DFT results

Q: What does r²SCAN with half a core hole give for an O atom (neighbours Zn at 1.86 Å (which has 4 O), In at 2.08 Å (6 O), In at 2.08 Å (6 O)) in a-InGaZnO4 obtained at a quenching rate of 270 K ps⁻¹ (non-defective cell, melt-quench realization 2, spectrum broadened by 1 eV, photon energies calibrated using the experimental ZnO peak) (remark: such values missed their lab check; a learned potential made the glass)?
A: The O K-edge XANES onset energy at σ = 0.25 Mb is 531.52 eV, the centroid energy of the O K-edge absorption spectrum between 528 and 548 eV is 538.70 eV, the location of the 1st of 3 maxima in the O K-edge absorption cross-section is 533.3 eV, the O K-edge NEXAFS peak energy (2nd peak out of 3) is 537.6 eV and the O K-edge XANES peak position (peak 3 of 3) is 540.3 eV.